| Crystal | Space group | Functional | Magnetization M [μ_B/atom] |
|---|---|---|---|
| Mo₂SeCl₂ | Cmcm | r2SCAN+rVV10 | 0.0 |
| ZrSe₄I | Cmc2₁ | optB86b-vdW | 0.0 |
| CaMg2N2 | P-3m1 | r²SCAN | 0.0 |
| yttrium oxybromide | Pmmn | r²SCAN | 0.0 |